formula; case; method; bond length averaged over the stretching bonds [Å]
α-cristobalite SiO2(101) with 4.9 single silanols per nm²; band of the antisymmetric Ru-C stretch of C bonded to O and Ru (one mode per cell) at the reacting site before the step O-Ru(C5H5)(CO)2* + H2O → O-Ru(OH)(CO)2* + CpH (earlier: RuCpEt(CO)2 binds at O-H and loses Et as C2H6), 1.6 nm² cell; rev-vdW-DF2; 1.870